Crystal	System	Functional	Remark	Reactive adsorption energy from the gas (negative if exothermic) [eV]
NO adsorbed on Si(100)-(2×1), with one H on each dimer atom	coverage 0.85 per nm², reacted: its N on 2 Si, inserted into a surface bond, and in the surface 1 Si-Si bond opened	r²SCAN+rVV10	not checked against measurements; other products may be lower	-1.43
Si2H6 adsorbed on dehydrated a-SiO2 with strained, exposed Si sites and a free OH density of 1.4 nm⁻²	coverage 0.69 per nm², reacted: split into Si2H5 (on O) and H (on Si), 1 Si-H bond opened	ωB97M-V//r²SCAN+rVV10	the same calculation in r2SCAN+rVV10 missed its lab check; one small patch, and a learned potential made the glass; the surface is metastable, as it has a lower form; other products may be lower	-2.82
F2 adsorbate on a bare m-HfO2(-111) slab	coverage 0.76 per nm², reacted: split into 2 × F (on Hf), 1 F-F bond opened	HSE06-D3//r²SCAN+rVV10	not checked against measurements	-3.64
HCl on OH/H-terminated GaN(10-10), one OH per top Ga and one H per top N	coverage 1.01 per nm², reacted: split into Cl (unbound) and H (on O), 1 Cl-H bond opened	HSE06-D3//r²SCAN+rVV10	not checked against measurements	-0.99
O3 adsorbed on Ir(111)-(2×2)-O with 0.25 ML O in fcc hollows	coverage 0.98 per nm², reacted: split into O2 (on Ir) and O (on Ir), 1 O-O bond opened	r²SCAN+rVV10	not checked against measurements; other products may be lower	-4.63
NF3/W(110), clean surface	coverage 0.88 per nm², reacted: split into N (on W) and 3 × F (on W), 3 F-N bonds opened	r²SCAN+rVV10	this method missed its lab check; other products may be lower	-12.46
Cl2 on a distorted clean cubic TaN(100) surface	coverage 0.65 per nm², reacted: split into 2 × Cl (on Ta), 1 Cl-Cl bond opened	r²SCAN+rVV10	this method missed its lab check; the thin slab distorts; the surface is metastable, as it has a lower form	-6.43